Calculated properties

| formula | space group | case | theory | remark | result |
|---|---|---|---|---|---|
| Ag2SiS3(100) surface | Cmc2_1 | 11.4 Å slab | LAK | - | conduction band minimum below the vacuum level 3.5 eV |
| Cr3Si | Pm-3n | - | DFT-HSE06 | - | DOS near EF (about ±0.4 eV) 0.488 states/eV per atom |
| Au6La5Ca | Immm | - | DFT-PBEsol | - | mean atomic volume 25 Å3/atom |
| ordered Ga0.5Al0.5P0.25Sb0.75(010) surface | Cm | 6.3 Å slab | DFT-HSE06 | - | IP 5.3 eV |
| C14N2H6SeS | P1 | - | PBEsol+D3(BJ) | doubtful: it includes the strain energy of another functional's geometry | formation energy from the elements 0.1 eV/atom |
| Pd3Ca2Sb2(100) surface | C2/m | 5.0 Å slab | MS-PBEl | - | WF 3.6 eV |
| MnSnSe4 | C2/m | - | DFT (LDA) | - | DOS near EF (about ±0.2 eV) 0.369 states/eV per atom; spin polarization near the Fermi level -14.92 %; maximum local spin moment 2.676 Bohr magnetons |
| ordered In0.5Ga0.5Bi | - | (110) film, about 13 Å thick, orientation given in the ordered crystal's axes, with phosphorus in place of the outermost bismuth | DFT-r2SCAN | - | WF 4.3 eV |
| IrBaCsH6 | F-43m | - | DFT-r2SCAN | doubtful | hole effective mass mh* harmonically averaged over directions 7.538 m_0 |
| ordered Ga0.5Al0.5P0.75Sb0.25 | P3m1 | neutral Sb vacancy, 32 atoms per supercell, pure elements as reference | DFT-HSE06 | doubtful: it includes the strain energy of another functional's geometry | ΔEf 2.1 eV |
| Ni2Co7Ir(100) surface | C2/m | 18.7 Å slab | DFT-HSE06 | - | DOS near EF (about ±0.2 eV) 0.319 states/eV per atom; spin polarization near the Fermi level -19.65 %; maximum local spin moment 2.176 Bohr magnetons |
| Cu2SiSe4 | I-42m | (101) surface, 18.9 Å film | PET-OMat-S (machine-learned potential) | - | surface energy σ 0.2 J/m² |
| HoCd2 | P6/mmm | (11-20) surface, 9.8 Å film | DFT-PBEsol | doubtful: the run may have ended in a false, metastable or unconverged electronic or spin state | surface energy σ 1.1 J/m² |
| Pd7Cu4In | P-1 | (001) surface, 19.8 Å film | DFT-PBEsol | - | calculated band gap 0.0 eV |
| Sn3Au5In6Ag | P1 | neutral Au on the In site (site 5 of 6), 30 atoms per supercell, pure elements as reference | DFT-r2SCAN | - | ΔEf 0.6 eV |
| ZnCo2Hf2 | Immm | - | DFT-r2SCAN | - | formation energy from the elements -0.3 eV/atom |